PBE0-D3(BJ)//ωB97X-D3(BJ) gives the gas-phase EI fragmentation pathway HfF₃(NH₂) + e⁻ → HfF₂(NH₂) + F⁺ + 2e⁻ (remark: not checked against measurements) a minimum energy thermochemically required for the reaction at 0 K of 24.17 eV. CCSD(T)//ωB97X-D3(BJ) gives the gas-phase ion-pair formation e⁻ + SbHMe → SbMe⁺ + H⁻ + e⁻ (remark: not checked against measurements) a minimum energy thermochemically required for the reaction at 0 K of 9.82 eV. HSE06 ΔSCF on r2SCAN+rVV10 geometries gives a C atom (in C5H5Co; bonded to H, 2 C and Co; one of 5 alike) of the adsorbed product of the step Si-H* + CoCp2 → Si-Co(C5H5)* + CpH on Si(100)-(2×1), with one H on each dimer atom (coverage 0.85 per nm²) (remark: its lab check passed, but had no case like this; the product may have lower forms; less sure, as electrons probably drifted into a level that the hole pulls down) a C 1s BE (vs. E_vac of the adsorbate-free surface, one-point calibration to experiment) of 289.37 eV. r2SCAN+rVV10 on rev-vdW-DF2 geometries gives an ordered monolayer of the carboxylic acid C13H26O2 (R-COOH → RCOO* + H*, R = dodecyl, H* on a surface anion) on clean monoclinic WO₃(001) (3.69 × 10¹⁴ molecules/cm², 2 per cell) (remark: not checked against measurements; protons moved, so the layer isn't quite the equation's product) a grafting energy per molecule from the vapour onto the ungrafted surface (favourable when negative) of -2.32 eV. r2SCAN with HSE06 band edges + a polaron self-interaction correction gives interstitial Na in HfZrO4 in P-1 (an ordered alloy) (remark: a lower state may be missing; such peaks were too low in GaN) a peak emission energy E_em for hole capture at charge 0 (if radiative) of 4.15 eV. PBEsol (partly with r2SCAN force constants) + T-matrix and Boltzmann transport predicts that In substituting for Ga in monoclinic gallium oxide (oct. Ga site, uncharged, defect conc. 1E20/cm³) (remark: the same calculation in r2SCAN missed its lab check; the longest shear waves are probably too slow) has a mean phonon-defect scattering rate at 1 THz (force-constant perturbation only) of 0.079 ns⁻¹. scalar-relativistic LDA predicts that the Rb–Te pair (neutral atoms, isolated) (lowest-energy electronic solution found, vs. two non-interacting atoms) (remark: not checked against measurements) has an interaction energy at a separation of 0.7 Å of 967.1 eV, an interaction energy at a separation of 0.8 Å of 586.4 eV, an interaction energy at a separation of 0.9 Å of 367.7 eV, an interaction energy at a separation of 1 Å of 240.7 eV, an interaction energy at a separation of 1.1 Å of 162.7 eV and an interaction energy at a separation of 1.2 Å of 112.0 eV. harmonic transition-state theory on optB88-vdW//rev-vdW-DF2 gives the H-transfer step from adsorbed C₂H₅ to the Rh(211) surface, C₂H₅* → C₂H₄* + H* (remark: the same calculation in rev-vdW-DF2 missed its lab check on barriers) a log₁₀ of the forward rate constant k_f (s⁻¹) at 200 °C of 11.1, a log₁₀ of the forward rate constant k_f (s⁻¹) at 300 °C of 11.4, a log₁₀ of the forward rate constant k_f (s⁻¹) at 400 °C of 11.6 and a log10 k_b (s⁻¹ per site, unit coverages) at 300 °C of 7.5. PBE0-D3(BJ)//ωB97X-D3(BJ) predicts that the gas-phase oxidative addition Ru(C2H5)Cp(CO) + CH3CH2I → Ru(C2H5)2CpI(CO) (remark: the same calculation in ωB97M-V missed its lab check on activation energies; backside and radical paths weren't searched) has a ΔH‡(298 K) relative to separated reactants on the singlet surface of 93.4 kJ/mol. PBEsol + Boltzmann transport with a constant mean free path predicts that rutile iridium oxide (r2SCAN-optimized geometry) (remark: the same calculation in r2SCAN missed its lab check) has an apparent carrier concentration from the magnitude of the mean Hall coefficient at 295 K of 8.13 ×10²² cm⁻³ and a ratio of Hall mobility to mean free path (in nm) at 295 K of 0.644 cm²/(V s). LAK on r2SCAN geometries gives a Ga atom (neighbours O at 1.88, 1.89, 1.95, 1.99 and 2.00 Å; nearest metal Ga at 3.11 Å; 5.58 Å from the defect) at an O vacancy holding one H (charge 0; as H on metal; the missing O was bonded to 2 Ga and 1 Zn; nearest metals Zn at 1.9 Å, Ga at 1.9 Å, Ga at 2.3 Å, Zn at 3.3 Å and Ga at 3.3 Å) in amorphous Ga-Zn oxide (Ga:Zn = 1:1) (remark: not checked against measurements; a learned potential made the glass; the isotropic part lacks core polarization; this form is never the stable one in HSE06) an isotropic hyperfine coupling a_iso of gallium-69 of -18.0 MHz, a smallest-magnitude principal value of the ⁶⁹Ga hyperfine tensor of -17.6 MHz, a principal ⁶⁹Ga hyperfine coupling constant of intermediate magnitude of -18.0 MHz and a ⁶⁹Ga hyperfine principal value (largest in magnitude) of -18.6 MHz. PBE0-D3(BJ)//ωB97X-D3(BJ) gives the gas-phase dissociative electron attachment e⁻ + BCl2(OSiH3) → BCl2 + SiH3O⁻ (remark: not checked against measurements) a minimum energy thermochemically required for the reaction at 0 K of 3.14 eV.